Ti3O(10-10) slab in P312, trigonal, Ti6O2-terminated, with Ti6O3 beneath by r²SCAN => work function 3.1 eV